triclinic Mg4ZnIn5 (P-1)
functional: r2SCAN
⟨q_Bader⟩(Mg): 1.43 e
⟨q_Bader⟩(Zn): -0.65 e
⟨q_Bader⟩(In): -1.02 e

monoclinic Mg2Si2As3P (C2)
functional: r2SCAN
⟨q_Bader⟩(Mg): 1.60 e
⟨q_Bader⟩(Si): 1.59 e
⟨q_Bader⟩(As): -1.51 e
⟨q_Bader⟩(P): -1.86 e